Formula	Case	Method	Remark	Result
amorphous SiO2 with 4.1 OH per 100 Å² of surface	1,3-diisopropylimidazol-2-ylidene adsorbed, 1.45 nm² cell	r²SCAN+rVV10	one patch of a glass that a learned potential made; the slab has a lower form	closest C···Si contact, C of the molecule to Si of the surface 1.94 Å; Bader net charge of the adsorbate 0.11 e
bare C54-TiSi2(001)	tricarbonyl(trimethylenemethane)ruthenium adsorbed on a full inhibitor layer of bis(dimethylamino)dimethylsilane (bound by SiMe2(NMe2)2 → SiC4H12N* + C2H6N*; 1.3 per nm²), less one molecule per cell,, 1.57 nm² cell	r²SCAN+rVV10	the slab has a lower form	closest C···Si contact, C of the molecule to Si of the surface 1.95 Å; closest O···Ti contact, O of the molecule to Ti of the surface 1.86 Å; z-position of the precursor Ru relative to the top heavy atom of the undisturbed layer -0.5 Å; Bader net charge of the adsorbate -2.52 e